Within PBE+D3, a free-standing 2D crystal of rhombohedral ordered In₀.₅Ga₀.₅S₀.₅Se₀.₅ in R3m (1 layer) is found to have a ΔHf of -0.6 eV per atom.